a-HfO2-coated a-InGaZnO4, In atom (bonded to 4 O at 2.01 to 2.18 Å; 2.4 Å from the defect's centre; 1.5 Å into the amorphous InGaZnO4 from the interface) at an O vacancy (charge 0; 2.4 Å into the amorphous InGaZnO4 from the interface) in a stack by PBEsol ΔSCF on HSE06 geometries (remark: atoms' shifts narrowly missed their lab check; one small model of the interface; includes a wider rearrangement of the stack; atoms move off their sites) => In 3d CLS vs. mean BE inside defect-free a-InGaZnO4 -0.13 eV, ΔE_init(In 3d) relative to the mean binding energy inside defect-free a-InGaZnO4 -0.07 eV, final-state shift ΔEFS(In 3d) vs. the mean line inside a-InGaZnO4 without the defect -0.06 eV